DFT results

CsKPt2O4 [Amm2] / HSE (remark: doubtful: it includes the strain energy of another functional's geometry) / energy of formation -0.85 eV per atom
Ag<sub>2</sub>LaMg [P6<sub>3</sub>/mmc] / PET-OMat-S (machine-learned potential) / shear modulus (Hill average) 17.32 GPa / Young's modulus (Hill average) 46.98 GPa / elastic constant C11 79.81 GPa / elastic constant C12 49.86 GPa / elastic constant C13 37.01 GPa / elastic constant C33 83.52 GPa
SnSi<sub>4</sub>Ge<sub>5</sub> [Imm2], neutral Si vacancy (site 3 of 4), periodic cell with 30 atoms / GFN1-xTB (tight binding) / calculated gap between filled and empty levels 0.000 eV
Mg<sub>2</sub>Sr<sub>3</sub>(110) [P4/mmm], d<sub>slab</sub> = 11.8 Å / r²SCAN+SOC / surface energy 0.48 J/m²
monoclinic Cu2SiS3 [Cc], Fe substituting for Si, 1 in 6 / HSE (remark: doubtful: it includes the strain energy of another functional's geometry) / substitution energy 0.97 eV
2H-molybdenum(IV) selenide, vanadium-on-Mo substitution, 12.5% V doping / r²SCAN+D3(BJ) (remark: doubtful: the moment doesn't fit the electron count, so bands are partly filled on this k-mesh) / net spin moment of the cell 0.688 μB / largest spin moment on one atom 0.477 μB
RhRuTe<sub>4</sub> [P2<sub>1</sub>/c] / r²SCAN / volume 22.6 Å³ per atom
Ba<sub>3</sub>NF<sub>3</sub> [P2<sub>1</sub>/m] / r²SCAN / volume 22.8 Å³ per atom
Be<sub>2</sub>SeTe(110) [I-42d], d<sub>slab</sub> = 11.4 Å / HSE03 / calculated smallest direct gap 3.129 eV
Pd<sub>4</sub>Ti [I4/m] / GGA-PBEsol / density of states within about 0.2 eV of the Fermi level 1.000 states/eV per atom
RuAl2 [I4/mmm], Mn substituting for Al, 1 in 32 / HSE (remark: doubtful: the moment doesn't fit the electron count, so bands are partly filled on this k-mesh) / calculated gap between filled and empty levels 0.000 eV / net spin moment of the cell 5 μB / largest spin moment on one atom 4.241 μB
CuSc<sub>6</sub>TeSe [P-6] / rMS-RPBEl / energy of formation -0.68 eV per atom
Sc4SnC2Se [P-6m2], (11-20) surface, 5.1 Å film / GGA-PBEsol / surface energy 1.66 J/m²
L21 AlCu<sub>2</sub>Ti / SG4 / density of states within about 0.4 eV of the Fermi level 0.453 states/eV per atom
Al<sub>3</sub>In<sub>2</sub>N<sub>5</sub> [C2], neutral N vacancy (next to 2 Al), vs. pure elements, 30 atoms/cell / PET-OMAD-S (machine-learned potential) / defect formation energy 2.55 eV
Sn<sub>3</sub>ZrSe<sub>8</sub> [P2/m], two-dimensional structure, layer count 1 / HSE06+D3 / calculated band gap 0.79 eV
NbScN<sub>2</sub>(11-20) [P6<sub>3</sub>/mmc], d<sub>slab</sub> = 6.1 Å / r²SCAN / work function 3.21 eV
PdVS<sub>2</sub> [P-6m2], neutral vanadium vacancy, vs. pure elements, 36 atoms/cell / HSE (remark: doubtful: it includes the strain energy of another functional's geometry) / defect formation energy 4.96 eV
Sn<sub>2</sub>CaSrO<sub>6</sub> [Pmn2<sub>1</sub>], vanadium-on-Sn substitution, 1 out of 8 / TM / net spin moment of the cell 1 μB / largest spin moment on one atom 0.922 μB
InMgBr<sub>3</sub>(001) [Pnma], d<sub>slab</sub> = 22.7 Å / GGA-PBEsol / surface energy 0.08 J/m²
ScHf2Al3 [Imma] / r²SCAN / energy of formation -0.41 eV per atom
MnCs<sub>2</sub>F<sub>2</sub>Cl<sub>4</sub>(100) [I4/mmm], d<sub>slab</sub> = 3.4 Å / r²SCAN+rVV10 / net moment 0.33 μB per atom
RuLa<sub>6</sub>Te<sub>5</sub> [C2/m] / r²SCAN / volume 33.7 Å³ per atom
Ir<sub>2</sub>Ti<sub>2</sub>Ca(100) [I4/mmm], d<sub>slab</sub> = 6.3 Å / TASK / density of states within about 0.2 eV of the Fermi level 0.777 states/eV per atom